Calculated properties

We ran AM05 on a neutral missing Ni atom (V_Ni) (next to 4 Fe, 4 Ni, 2 Pd and 2 Pt) in monoclinic Fe3Pt4PdNi4 (Pm) (24-atom cell) and found that its density of states within about 0.4 eV of the Fermi level is 0.993 states/eV per atom, its spin polarisation near the Fermi level is -50.11 %, its net spin moment of the cell is 26.83 μB and its largest spin moment on one atom is 3.111 μB.
When tetragonal NpOSe (P4/nmm) is calculated with r2SCAN (remark: doubtful), the density of states within about 0.4 eV of the Fermi level is 0.778 states/eV per atom and the spin polarisation near the Fermi level is 96.22 %.
When a neutral missing Se atom (V_Se) (site 1 of 4) in monoclinic ordered PtS0.5SeTe0.5 (Pm) (24-atom cell) is calculated with r²SCAN+D3(BJ), the density of states within about 0.4 eV of the Fermi level is 0.296 states/eV per atom.
We ran SOGGA on cubic IrSn2 (Fm-3m) and found that its density of states within about 0.4 eV of the Fermi level is 0.449 states/eV per atom.
We ran r2SCAN on a neutral Ta antisite on the W site (Ta_W) in orthorhombic Ta5W (Cmmm) (24-atom cell) and found that its density of states within about 0.4 eV of the Fermi level is 1.111 states/eV per atom.
When C substituting for N (next to 1 Hf and 5 Zr) in Hf2Zr3NbN6 (P4mm) (16.7% C) is calculated with r2SCAN, the density of states within about 0.4 eV of the Fermi level is 0.278 states/eV per atom.
When a neutral Ta antisite on the Zr site (Ta_Zr) in rhombohedral Y3Zr3TaN8 (R-3m) (30-atom cell) is calculated with PBEsol, the density of states within about 0.4 eV of the Fermi level is 0.193 states/eV per atom.
We ran LAK on Pb on the Ti site (Pb_Ti) (site 2 of 3) in rhombohedral HfTi3C3N (R3m) (8.33% Pb) and found that its density of states within about 0.4 eV of the Fermi level is 0.217 states/eV per atom.
We ran r2SCAN on Ag substituting for Zn in Ca2ZnGa4Al3 (P-4m2) (1 in 4) and found that its density of states within about 0.4 eV of the Fermi level is 0.208 states/eV per atom.
When Zr4ZnN3 (P63/mmc) is calculated with r²SCAN+rVV10, the density of states within about 0.4 eV of the Fermi level is 0.378 states/eV per atom.
We ran LDA on a neutral missing O atom (V_O) (next to 1 Ca and 3 In) in cubic CaIn5O8 (F-43m) (56-atom cell) and found that its density of states within about 0.4 eV of the Fermi level is 0.100 states/eV per atom.
We ran PBEsol on Cd on the Al site (Cd_Al) in orthorhombic AuAl (Cmcm) (1 in 12) and found that its density of states within about 0.4 eV of the Fermi level is 0.264 states/eV per atom.
We ran HSE06 on a neutral C interstitial (C_i) in orthorhombic Sc4PdGa3 (Pmm2) (32-atom cell) and found that its density of states within about 0.4 eV of the Fermi level is 0.473 states/eV per atom.
We ran HSE06 on a neutral Zn antisite on the Ga site (Zn_Ga) in orthorhombic TiAuZnGa (Pmmm) (32-atom cell) and found that its density of states within about 0.4 eV of the Fermi level is 0.475 states/eV per atom.
When monoclinic Al6N4PSb (Cm) is calculated with HSE12s+SOC, the density of states within about 0.4 eV of the Fermi level is 0.081 states/eV per atom.
We ran mBEEF on Au on the Ag site (Au_Ag) in hexagonal LaAg3Al2 (P6/mmm) (16.7% Au) and found that its density of states within about 0.4 eV of the Fermi level is 0.472 states/eV per atom.
We ran HSE06 on tetragonal YNiB4 (I4/mmm) and found that its density of states within about 0.4 eV of the Fermi level is 0.210 states/eV per atom.
We ran PBEsol on Zr2CuGe4 (Cmcm) and found that its density of states within about 0.4 eV of the Fermi level is 0.300 states/eV per atom.
We ran r2SCAN on a neutral Ge antisite on the C site (Ge_C) in tetragonal ordered Sn0.5Ge3.5C (I-4m2) (50-atom cell) and found that its density of states within about 0.4 eV of the Fermi level is 0.186 states/eV per atom.
We ran HISS on a neutral missing Ru atom (V_Ru) in hexagonal Ta2RuAl3 (P63/mmc) (36-atom cell) and found that its density of states within about 0.4 eV of the Fermi level is 0.475 states/eV per atom.
We ran PBEsol on hexagonal Nb2IrCo3 (P63/mmc) and found that its density of states within about 0.4 eV of the Fermi level is 1.298 states/eV per atom, its shear modulus (Hill average) is 100.4 GPa, its Young's modulus (Hill average) is 268.4 GPa, its elastic constant C11 is 453.3 GPa, its elastic constant C12 is 196.8 GPa and its elastic constant C13 is 185.8 GPa.
We ran PBEsol on Sb on the Sn site (Sb_Sn) in cubic Rh3Sn (Pm-3m) (1 in 8) and found that its density of states within about 0.4 eV of the Fermi level is 1.082 states/eV per atom.
When Al on the Ga site (Al_Ga) in tetragonal Hf4FeGa (P4/mcc) (1 in 4) is calculated with LDA, the density of states within about 0.4 eV of the Fermi level is 1.108 states/eV per atom.
When Hf2ScRh2In3 (Ama2) is calculated with vdW-DF-C09, the density of states within about 0.4 eV of the Fermi level is 0.543 states/eV per atom.